Computed values

Compound, Case, Functional, Result
gaseous InMe(NiPr2), name: (diisopropylamido)(methyl)indium, ωB97M-V//ωB97X-D3(BJ), proportion of In 5s character in the extra electron's orbital in the optimised anion structure 34 %; proportion of In 5p character in the extra electron's orbital in the optimised anion structure 32 %; proportion of C 2p character in the extra electron's orbital in the optimised anion structure 18 %; residual weight of the relaxed anion's extra-electron orbital after projecting out the occupied free-atom shells 4 %; rms radius of the anion orbital holding the extra electron after geometry relaxation 2.2 Å
gaseous In(OH)3, name: trihydroxoindium, ωB97M-V//ωB97X-D3(BJ), proportion of In 5s character in the extra electron's orbital in the optimised anion structure 39 %; proportion of O 2p character in the extra electron's orbital in the optimised anion structure 24 %; proportion of In 5p character in the extra electron's orbital in the optimised anion structure 23 %; residual weight of the relaxed anion's extra-electron orbital after projecting out the occupied free-atom shells 9 %; rms radius of the anion orbital holding the extra electron after geometry relaxation 2.0 Å
gaseous InCl2(NC4H8), name: dichloro(pyrrolidino)indium, ωB97M-V//ωB97X-D3(BJ), proportion of In 5s character in the extra electron's orbital in the optimised anion structure 34 %; proportion of In 5p character in the extra electron's orbital in the optimised anion structure 22 %; proportion of Cl 3p character in the extra electron's orbital in the optimised anion structure 17 %; proportion of N 2p character in the extra electron's orbital in the optimised anion structure 16 %; residual weight of the relaxed anion's extra-electron orbital after projecting out the occupied free-atom shells 6 %; rms radius of the anion orbital holding the extra electron after geometry relaxation 2.2 Å
gaseous InFBr, name: bromofluoroindium, ωB97M-V//ωB97X-D3(BJ), proportion of In 5s character in the extra electron's orbital in the optimised anion structure 46 %; proportion of Br 4p character in the extra electron's orbital in the optimised anion structure 29 %; proportion of In 5p character in the extra electron's orbital in the optimised anion structure 13 %; proportion of F 2p character in the extra electron's orbital in the optimised anion structure 8 %; residual weight of the relaxed anion's extra-electron orbital after projecting out the occupied free-atom shells 4 %; rms radius of the anion orbital holding the extra electron after geometry relaxation 2.2 Å
gaseous InCl2(NiPr2), name: dichloro(diisopropylamido)indium, ωB97M-V//ωB97X-D3(BJ), proportion of In 5s character in the extra electron's orbital in the optimised anion structure 35 %; proportion of In 5p character in the extra electron's orbital in the optimised anion structure 22 %; proportion of Cl 3p character in the extra electron's orbital in the optimised anion structure 17 %; proportion of N 2p character in the extra electron's orbital in the optimised anion structure 14 %; residual weight of the relaxed anion's extra-electron orbital after projecting out the occupied free-atom shells 5 %; rms radius of the anion orbital holding the extra electron after geometry relaxation 2.2 Å
gaseous InMeF2, name: difluoro(methyl)indium, ωB97M-V//ωB97X-D3(BJ), proportion of In 5s character in the extra electron's orbital in the optimised anion structure 35 %; proportion of In 5p character in the extra electron's orbital in the optimised anion structure 30 %; proportion of C 2p character in the extra electron's orbital in the optimised anion structure 12 %; proportion of F 2p character in the extra electron's orbital in the optimised anion structure 9 %; residual weight of the relaxed anion's extra-electron orbital after projecting out the occupied free-atom shells 9 %; rms radius of the anion orbital holding the extra electron after geometry relaxation 2.0 Å